At the HSE06 level, a neutral missing sulfur atom (site 1 of 5) in a sheet of Ga₄In₂S₅Se (simulation box of 36 atoms) (remark: doubtful) shows an electron affinity of 4.5 eV.
At the PBE level, a (1 0 0)-oriented HfO₆Sr₂Ti surface (space group I4/m) (film 11.3 angstroms in thickness) shows an electron affinity of 3.1 eV.